DFT results

* ZrPtGa (space group P-62m): r²SCAN (remark: not checked against measurements; the phonons aren't converged; the lattice has imaginary phonons at 295 K in one or more functionals) ρ₀λ product along a (constant mean free path approximation) 416 ×10⁻¹⁶ Ω m², ρλ along the c axis at constant λ 9.68 ×10⁻¹⁶ Ω m², product of bulk resistivity and electron mean free path, averaged over current directions, with constant mean free path 27.8 ×10⁻¹⁶ Ω m²
* TaIr (space group Pmma): LAK (remark: not checked against measurements; the lattice has imaginary phonons at 295 K in one or more functionals) ρ₀λ product along a (constant mean free path approximation) 11.7 ×10⁻¹⁶ Ω m², b-axis ρ₀λ figure of merit in the constant-mean-free-path approximation 6.44 ×10⁻¹⁶ Ω m², ρλ along the c axis at constant λ 10.5 ×10⁻¹⁶ Ω m², product of bulk resistivity and electron mean free path, averaged over current directions, with constant mean free path 8.94 ×10⁻¹⁶ Ω m²
* YPtGe2 (space group Immm), r2SCAN structure, axes a < b < c: r²SCAN + SOC ρ₀λ product along a (constant mean free path approximation) 19.5 ×10⁻¹⁶ Ω m², b-axis ρ₀λ figure of merit in the constant-mean-free-path approximation 51.6 ×10⁻¹⁶ Ω m², ρλ along the c axis at constant λ 26.9 ×10⁻¹⁶ Ω m², resistivity times electron mean free path (same λ for all states, from the directional mean of the conductivity) 27.8 ×10⁻¹⁶ Ω m²